Within revPBE+D3(BJ), Sb8Te9 [R-3m] (+1% axial strain in the [11-20] direction) is found to have an energy relative to the unstrained cell of 0.463 meV/atom and a uniaxial stress, positive in tension of 0.482 GPa.
ordered InSe0.5S0.5 [R3m] (biaxially strained by +1.5% in the (0001) plane) was studied in PBE+D3(BJ), where its energy relative to the unstrained cell equals 2.888 meV/atom and its mean in-plane stress, positive in tension equals 1.112 GPa.
Within r2SCAN, cubic lanthanum aluminate (+1.6% axial strain along [111] at fixed cross-section) is found to have an energy relative to the unstrained cell of 3.459 meV/atom and a uniaxial stress, positive in tension of 6.707 GPa.
Within PBEsol, Pb2Sn2TeSSe2 [P4/mmm] (ε_biax = +1.5% in the (100) plane, all other strains zero) is found to have an energy relative to the unstrained cell of 4.593 meV/atom and a mean in-plane stress, positive in tension of 1.677 GPa.
Within GFN1-xTB (tight binding), GeSi2 [Cm] (+1.5% axial strain along [001] at fixed cross-section) is found to have an energy relative to the unstrained cell of 1.939 meV/atom and a uniaxial stress, positive in tension of 1.808 GPa.
ordered Cs0.25K0.75Cl [Pm-3m] (ε_biax = +1.6% in the (001) plane, all other strains zero) was studied in CHGNet 0.3.0 (machine-learned potential), where its energy relative to the unstrained cell equals 2.222 meV/atom and its mean in-plane stress, positive in tension equals 0.580 GPa.
MgSnN2 [P3m1] (-0.8% biaxial strain in the (11-20) plane) was studied in PBE, where its energy relative to the unstrained cell equals 1.285 meV/atom and its mean in-plane stress, positive in tension equals -1.680 GPa.
Within MACE-MPA-0 (machine-learned potential), ordered TiTe0.25S0.75 [P-6m2] (+4.5% shear deformation between [1-100] and [11-20]) is found to have an energy relative to the unstrained cell of 6.100 meV/atom and a shear stress of 2.688 GPa.